Simulation summary

When LaCuO$_{3}$ in No. 167 (-1% biaxial strain in the (10-10) plane) is calculated with PET-OMAD-S (machine-learned potential), the lowest optical phonon at the zone centre (negative if imaginary) is 69.20 cm⁻¹. When Cr2Pt in Fd-3m is calculated with AM05, the lowest optical phonon at the zone centre (negative if imaginary) is 115.1 cm⁻¹.